Calculated properties

Crystal	Case	Functional	Remark	Result
amorphous InGaZnO4 of low density (5.53 g/cm³)	In atom (bonded to 6 O at 2.04 to 2.48 Å), defect-free, quenched sample 5	LAK on r2SCAN geometries	such values missed their lab check, which had only other elements; a learned potential made the glass	QCC C_Q for In-115 199 MHz
amorphous multicomponent oxide with In, Ga and Zn cations in a mole ratio of 2:1:1	In atom (bonded to 6 O at 2.11 to 2.46 Å), pristine, quenched model 7	HSE06 on r2SCAN geometries	such values missed their lab check, which had only other elements; a learned potential made the glass	QCC C_Q for In-115 175 MHz
amorphous multicomponent oxide with In, Ga and Zn cations in a mole ratio of 4:2:3	In atom (bonded to 6 O; 3.99 Å from the defect) at interstitial H (charge -1; as H on metal; nearest metals In at 1.8 Å, Zn at 2.3 Å, In at 2.8 Å, Zn at 3.0 Å and Zn at 3.1 Å)	r²SCAN	such values missed their lab check, which had only other elements; a learned potential made the glass; usually not the lowest form at this charge	QCC C_Q for In-115 -128 MHz; electric field gradient asymmetry parameter 0.69
amorphous multicomponent oxide with In, Ga and Zn cations in a mole ratio of 5:1:3	In atom (with a share of the trapped electrons; neighbours O at 2.12, 2.13, 2.14 and 2.19 Å; nearest metal In at 3.02 Å; 1.69 Å from the defect) at an O vacancy (charge 0; the missing O was bonded to 4 In; nearest metals In at 1.7 Å, In at 1.9 Å, In at 2.1 Å, In at 2.6 Å and Zn at 3.2 Å)	r²SCAN	such values missed their lab check, which had only other elements; a learned potential made the glass; it may ionize in a larger cell	QCC C_Q for In-115 114 MHz; electric field gradient asymmetry parameter 0.09
amorphous In-Zn mixed oxide with a molar In-to-Zn ratio of 1:2	In atom (bonded to 6 O at 2.14 to 2.27 Å) (the higher in coupling of 2 such), pristine, quenched model 2	HSE06 on r2SCAN geometries	such values missed their lab check, which had only other elements; a learned potential made the glass	QCC C_Q for In-115 113 MHz
amorphous In-Ga mixed oxide with a molar In-to-Ga ratio of 3:1	In atom (bonded to 5 O; to 6 O without the defect; 2.66 Å from the defect) at an O vacancy (charge +2; the missing O was bonded to 3 In and 1 Ga; nearest metals In at 2.4 Å, In at 2.4 Å, In at 2.7 Å, Ga at 3.0 Å and Ga at 3.5 Å)	HSE06 on r2SCAN geometries	such values missed their lab check, which had only other elements; a learned potential made the glass; includes a lasting rearrangement of the glass	QCC C_Q for In-115 -284 MHz
amorphous In-Zn mixed oxide with a molar In-to-Zn ratio of 1:1	In atom (bonded to 6 O; 3.76 Å from the defect) at an O vacancy holding two H (charge 0; as two H on metals; the missing O was bonded to 2 In and 1 Zn; nearest metals Zn at 1.9 Å, In at 2.0 Å, In at 2.1 Å, In at 3.1 Å and In at 3.4 Å)	HSE06 on r2SCAN geometries	such values missed their lab check, which had only other elements; a learned potential made the glass; includes a lasting rearrangement of the glass	QCC C_Q for In-115 160 MHz
amorphous multicomponent oxide with In, Ga and Zn cations in a mole ratio of 1:1:4	In atom (bonded to 6 O; 3.64 Å from the defect) at an O vacancy (charge 0; the missing O was bonded to 1 Ga and 2 Zn; nearest metals Zn at 1.5 Å, Ga at 1.6 Å, Zn at 1.8 Å, Zn at 3.4 Å and In at 3.6 Å)	r²SCAN	such values missed their lab check, which had only other elements; a learned potential made the glass	QCC C_Q for In-115 -168 MHz; electric field gradient asymmetry parameter 0.44
amorphous In-Zn mixed oxide with a molar In-to-Zn ratio of 2:1	In atom (neighbours O at 2.12, 2.13, 2.19, 2.31 and 2.59 Å; H at 1.82 Å; nearest metal In at 3.19 Å; 1.82 Å from the defect) at an O vacancy holding two H (charge 0; as two H on metals; the missing O was bonded to 4 In; nearest metals In at 2.1 Å, In at 2.2 Å, In at 2.7 Å, In at 3.0 Å and In at 3.5 Å)	LAK on r2SCAN geometries	such values missed their lab check, which had only other elements; a learned potential made the glass; the structure isn't a minimum in HSE06	QCC C_Q for In-115 393 MHz; electric field gradient asymmetry parameter 0.30
amorphous In-Ga mixed oxide with a molar In-to-Ga ratio of 2:1	In atom (bonded to 5 O; to 6 O without the defect; 3.65 Å from the defect) at an O vacancy holding one H (charge +1; as H on metal; the missing O was bonded to 2 In and 1 Ga; nearest metals In at 2.0 Å, In at 2.1 Å, Ga at 2.8 Å, In at 3.1 Å and Ga at 3.2 Å)	r²SCAN	such values missed their lab check, which had only other elements; a learned potential made the glass; includes a lasting rearrangement of the glass	QCC C_Q for In-115 256 MHz; electric field gradient asymmetry parameter 0.27
amorphous In-Ga mixed oxide with a molar In-to-Ga ratio of 1:1	In atom (bonded to 5 O and 1 H; to 6 O without the defect; 2.26 Å from the defect) at an O vacancy holding two H (charge +2; as one H on metal and a hydroxyl; the missing O was bonded to 2 In and 1 Ga; nearest metals Ga at 1.9 Å, In at 2.3 Å, In at 2.3 Å, Ga at 3.6 Å and In at 3.7 Å)	LAK on r2SCAN geometries	such values missed their lab check, which had only other elements; a learned potential made the glass	QCC C_Q for In-115 -106 MHz
amorphous multicomponent oxide with In, Ga and Zn cations in a mole ratio of 4:1:1	In atom (bonded to 6 O; 3.71 Å from the defect) at an O vacancy holding one H (charge +1; as H on metal; the missing O was bonded to 4 In; nearest metals In at 2.0 Å, In at 2.1 Å, In at 2.2 Å, In at 2.8 Å and In at 3.7 Å)	HSE06 on r2SCAN geometries	such values missed their lab check, which had only other elements; a learned potential made the glass	QCC C_Q for In-115 270 MHz
amorphous multicomponent oxide with In, Ga and Zn cations in a mole ratio of 10:1:1	In atom (with a share of the trapped electrons; neighbours O at 2.11, 2.23, 2.25 and 2.27 Å; nearest metal In at 2.83 Å; 3.62 Å from the defect) at interstitial H (charge -1; as a hydroxyl; nearest metals Ga at 2.4 Å, In at 2.8 Å, In at 3.0 Å, In at 3.1 Å and In at 3.1 Å)	LAK on r2SCAN geometries	such values missed their lab check, which had only other elements; a learned potential made the glass; metals trap two of the electrons, and in HSE06 such forms are almost never as stable as charge +1; includes a lasting rearrangement of the glass; the sign means little, as η is near 1	QCC C_Q for In-115 -173 MHz; electric field gradient asymmetry parameter 0.98
am-In2O3	In atom (bonded to 5 O and 1 H; to 6 O without the defect; 2.20 Å from the defect) at an O vacancy holding one H (charge +1; as H on metal; the missing O was bonded to 3 In; nearest metals In at 2.1 Å, In at 2.3 Å, In at 3.1 Å, In at 3.7 Å and In at 3.9 Å)	r²SCAN	such values missed their lab check, which had only other elements; a learned potential made the glass; includes a lasting rearrangement of the glass; the sign means little, as η is near 1	QCC C_Q for In-115 -166 MHz; electric field gradient asymmetry parameter 0.99
amorphous In-Ga-Zn oxide (In:Ga:Zn = 1:2:1)	In atom (bonded to 6 O; 2.62 Å from the defect) at interstitial H (charge -1; as a hydroxyl; nearest metals In at 2.6 Å, Ga at 2.6 Å, In at 2.6 Å, Ga at 2.9 Å and Ga at 3.3 Å)	r²SCAN	such values missed their lab check, which had only other elements; a learned potential made the glass; metals trap two of the electrons, and in HSE06 such forms are almost never as stable as charge +1; includes a lasting rearrangement of the glass; the sign means little, as η is near 1	QCC C_Q for In-115 -61 MHz; electric field gradient asymmetry parameter 0.98
amorphous In-Zn oxide (In:Zn = 1:3)	In atom (bonded to 6 O at 2.12 to 2.40 Å), defect-free, quenched sample 1	HSE06 on r2SCAN geometries	such values missed their lab check, which had only other elements; a learned potential made the glass	QCC C_Q for In-115 -240 MHz
amorphous multicomponent oxide with In, Ga and Zn cations in a mole ratio of 3:1:2	In atom (bonded to 5 O at 2.11 to 2.28 Å), pristine, quenched model 4	LAK on r2SCAN geometries	such values missed their lab check, which had only other elements; a learned potential made the glass	QCC C_Q for In-115 95 MHz
amorphous In-Zn mixed oxide with a molar In-to-Zn ratio of 5:1	In atom (bonded to 6 O; 3.03 Å from the defect) at interstitial H (charge +1; as a hydroxyl; nearest metals In at 2.5 Å, In at 2.6 Å, In at 2.7 Å, In at 2.9 Å and In at 3.0 Å)	LAK on r2SCAN geometries	such values missed their lab check, which had only other elements; a learned potential made the glass	QCC C_Q for In-115 216 MHz
amorphous multicomponent oxide with In, Ga and Zn cations in a mole ratio of 2:2:1	In atom (bonded to 6 O; 3.70 Å from the defect) at interstitial H (charge -1; as a hydroxyl; nearest metals Ga at 2.4 Å, Zn at 2.4 Å, Ga at 2.6 Å, In at 2.8 Å and Zn at 2.9 Å)	HSE06 on r2SCAN geometries	such values missed their lab check, which had only other elements; a learned potential made the glass; it may ionize in a larger cell; metals trap two of the electrons, and in HSE06 such forms are almost never as stable as charge +1; the sign means little, as η is near 1	QCC C_Q for In-115 -293 MHz
amorphous multicomponent oxide with In, Ga and Zn cations in a mole ratio of 5:1:6	In atom (bonded to 6 O at 2.10 to 2.29 Å), pristine, quenched model 4	r2SCAN with semicore states	such values missed their lab check, which had only other elements; a learned potential made the glass	QCC C_Q for In-115 144 MHz
amorphous In-Ga-Zn oxide (In:Ga:Zn = 1:3:2)	In atom (bonded to 5 O; 3.99 Å from the defect) (the lower in coupling of 2 such) at an O vacancy (charge +2; the missing O was bonded to 2 In, 1 Ga and 1 Zn; nearest metals Ga at 2.1 Å, In at 2.3 Å, Zn at 2.5 Å, In at 2.7 Å and Ga at 3.6 Å)	LAK on r2SCAN geometries	such values missed their lab check, which had only other elements; a learned potential made the glass; includes a lasting rearrangement of the glass	QCC C_Q for In-115 -282 MHz
amorphous In-Ga-Zn oxide (In:Ga:Zn = 1:1:2)	In atom (bonded to 6 O; 3.70 Å from the defect) at an O vacancy holding one H (charge +1; as H on metal; the missing O was bonded to 1 In, 1 Ga and 2 Zn; nearest metals Zn at 1.6 Å, In at 2.0 Å, Ga at 2.5 Å, Zn at 3.1 Å and Zn at 3.3 Å)	HSE06 on r2SCAN geometries	such values missed their lab check, which had only other elements; a learned potential made the glass; includes a lasting rearrangement of the glass	QCC C_Q for In-115 103 MHz
amorphous multicomponent oxide with In, Ga and Zn cations in a mole ratio of 2:1:3	In atom (bonded to 5 O; 3.60 Å from the defect) at an O vacancy holding one H (charge +1; as H on metal; the missing O was bonded to 2 In and 1 Zn; nearest metals Zn at 1.8 Å, In at 2.0 Å, In at 2.3 Å, In at 3.3 Å and Zn at 3.5 Å)	r²SCAN	such values missed their lab check, which had only other elements; a learned potential made the glass	QCC C_Q for In-115 -136 MHz; electric field gradient asymmetry parameter 0.85
amorphous multicomponent oxide with In, Ga and Zn cations in a mole ratio of 3:1:1	In atom (bonded to 5 O; 3.87 Å from the defect) at an O vacancy holding one H (charge -1; as H on metal; the missing O was bonded to 3 In and 1 Ga; nearest metals Ga at 1.4 Å, In at 2.0 Å, In at 2.5 Å, In at 3.6 Å and Ga at 3.9 Å)	HSE06 on r2SCAN geometries	such values missed their lab check, which had only other elements; a learned potential made the glass; metals trap two of the electrons, and in HSE06 such forms are almost never as stable as charge +1	QCC C_Q for In-115 346 MHz